Simulation summary

compound & space group & system & theory & remark & result \\
\hline
Ga7P6As & Cm & Te substituting for P (site 4 of 6), 1 in 12 & DFT (r2SCAN) & doubtful & energy of substitution 1.70 eV \\
MgCe2Ni2 & P4/mbm & (100) surface, 7.4 Å film & DFT-PBEsol & - & near-Fermi-level density of states (DOS, window half-width ≈ 0.2 eV) 2.519 states/eV per atom; spin polarization P close to the Fermi level 50.06 %; highest spin magnetic moment among all atomic sites 0.697 μ_B \\
Rh$_{3}$Si (101) surface & I4/mcm, No. 140 & thickness t = 10.8 Å & MS1 & - & near-Fermi-level density of states (DOS, window half-width ≈ 0.2 eV) 0.835 states/eV per atom \\
CuTiB & Cmcm, No. 63 & gallium replacing boron, site fraction 1/10 & DFT (LDA) & - & near-Fermi-level density of states (DOS, window half-width ≈ 0.4 eV) 0.345 states/eV per atom \\